DFT results

In₂TeS in Pmn2₁, orthorhombic, (110) surface, 6.3 Å slab; r²SCAN; calculated direct band gap: 2.074 eV
Rb₂CdO₂ in Pbcn, orthorhombic, (010) surface, 9.5 Å slab; SCAN; conduction band minimum below the vacuum level: 1.78 eV
HfCoGe in P4/nmm, neutral Co vacancy, 24-atom cell; LDA; DOS within ~0.4 eV of E_F: 0.727 states/eV per atom
RuCo₂Ni₂RhAl₆ in Pmm2, orthorhombic; r²SCAN; atomic volume: 12.2 A^3/atom
cobalt phosphoselenide in P2₁/c, monoclinic, (100) surface, 11.1 Å slab; r2SCAN+rVV10; γ_surf: 0.87 J/m^2
Bi₃Te₂S in P3̄m1, trigonal, substitutional Cd impurity at the Bi site (CdBi) (next to 6 Te), 16.7% Cd doping; r2SCAN+D3(BJ); a: 4.254 Å; cell length c: 23.58 Å; doped-site bond distance d_avg, averaged over the 6 nearest neighbours: 2.994 Å; relative change in volume per atom: -4.196 %
Ti₂NbZn₃ in P4/mmm, tetragonal, substitutional vanadium impurity at the Ti site, 1/8 substitution; r²SCAN; DOS within ~0.4 eV of E_F: 0.532 states/eV per atom; spin polarization around the Fermi energy: -0.84 %; net spin magnetization integrated over the cell: 3.045 Bohr magnetons; largest local spin magnetic moment μ_spin: 2.113 Bohr magnetons
NbNi₂Al₃ in P4/mmm, tetragonal, (110) surface, 8.1 Å slab; r2SCAN+rVV10; DOS within ~0.2 eV of E_F: 0.609 states/eV per atom
ZrPdIn2 in Cmcm, (001) surface, 10.4 Å film; r²SCAN; γ_surf: 1.49 J/m^2
Sr₂Pt₃InGe₄ in P4̄m2, tetragonal, neutral Sr vacancy defect (VSr), 30-atom supercell; r²SCAN; DOS within ~0.4 eV of E_F: 0.420 states/eV per atom
Ag2SnTe3 in Fdd2, (010) surface, 20.3 Å film; HISS (remark: doubtful: it includes the strain energy of another functional's geometry); γ_surf: 0.33 J/m^2
MgNiSi in Pnma, orthorhombic, substitutional Co impurity at the Ni site (CoNi), 1/8 substitution; HSE06; DOS within ~0.4 eV of E_F: 0.266 states/eV per atom
Zr₄InN₂ in Cmcm, orthorhombic, neutral N vacancy defect (VN), 28-atom supercell; r2SCAN+SOC; DOS within ~0.4 eV of E_F: 0.445 states/eV per atom
CoHfF₆ in Fm3̄m, cubic, neutral native Co interstitial (Coᵢ), 32-atom supercell; r²SCAN; DOS within ~0.4 eV of E_F: 0.494 states/eV per atom; spin polarization around the Fermi energy: -99.96 %; net spin magnetization integrated over the cell: 13 Bohr magnetons; largest local spin magnetic moment μ_spin: 2.444 Bohr magnetons
BaAl2O4 in P6322, S substituting for O (5-fold site), 1 in 24; EV93; calculated maximum bandgap in the neighbourhood of the Fermi energy: 4.665 eV; calculated HOMO-LUMO energy gap ΔE_HL: 4.665 eV [measured: undoped BaAl2O4 (P63): band gap 5.8 eV (approximate)]
Fe₂Co₃Pd₃ in P3m1, trigonal; GGA-PBEsol; atomic volume: 12.5 A^3/atom